Simulation summary

NaCrSe2 (R-3m), +0.75% uniaxial strain along [1-100] by GGA-PBEsol (remark: doubtful) → mean electron effective mass 0.36 m_e
chalcopyrite silver aluminum telluride, +2.25% biaxial strain in the (001) plane by LDA → mean electron effective mass 0.08 m_e
ordered Ge0.5Si0.5O2 (P21/c), +2.25% uniaxial strain along [001] by PBE+D3 → mean electron effective mass 0.35 m_e
Ge3Si11 (R3m), +1% uniaxial strain along [0001] by GGA-PBEsol (remark: doubtful: the gap is so narrow that the bands may be inverted) → mean electron effective mass 0.26 m_e
Ba2TiSnO6 (Pmm2), +1.6% uniaxial strain along [001], other dimensions held by GGA-PBE → mean electron effective mass 0.37 m_e
ordered CsPbCl1.5I1.5 (P-4m2) by GGA-PBE → mean electron effective mass 0.36 m_e
InScO3 (P3m1) by mBJ → mean electron effective mass 0.52 m_e
orthorhombic Mn2Ca3O7 (Cmc21), +1.5% uniaxial strain along [001] by r²SCAN → mean electron effective mass 0.64 m_e
AlBN2 (Pmm2), at 2 GPa by rev-vdW-DF2 → mean electron effective mass 0.46 m_e
BiSeCl (Pnma) by r²SCAN → mean electron effective mass 0.33 m_e
ordered Al0.25Ga0.75N (P-43m), on the lattice of Sc3AlN4 by GGA-PBEsol → mean electron effective mass 0.12 m_e
Al4P3As (I-42m) by rSCAN → mean electron effective mass 0.31 m_e